Simulation summary

We ran HSE06 on Mg- and Nb-codoped o-ZrO₂ (Pca2₁), Mg at 6.25% and Nb at 12.5% of the cation sublattice (stress-free, one quasi-random Zr26Nb4Mg2O64 cell) (remark: not checked against measurements) and found that its mean optical permittivity is 4.74.
We ran HSE06-D3(BJ) on r2SCAN+rVV10 geometries on one Ar atom on free-standing monolayer 1H-WS2 with a vacancy of one W and three of its S neighbours (cut from the upper face) (in its physisorption well on the upper side) (remark: the defect has reconstructed, with an atom moved to another site) and found that its calculated gap between the filled and empty levels at Γ (in a periodic sheet of 77 atoms) is 1.39 eV.
We ran PBE0-D3(BJ)/SMD//B3LYP-D4 with no outer waters on the formation of [Hg(C₃H₄N₂)₂(H₂O)₂]²⁺ from [Hg(C₃H₄N₂)(H₂O)₅]²⁺ and C₃H₄N₂ with release of 3 H₂O in aqueous solution (ligand, in any protonation state: pyrazole) (remark: the same calculation in ωB97M-V/SMD missed its lab check; the method's mean absolute error on like measurements is 10.0 log units) and found that its log10 of the binding constant at 25 °C is 10.3.
We ran r2SCAN on Ti substituting for vanadium in hexagonal vanadium aluminium carbide [P6₃/mmc] (remark: not checked against measurements) and found that its solution energy (against bulk Ti and bulk V) is -0.40 eV.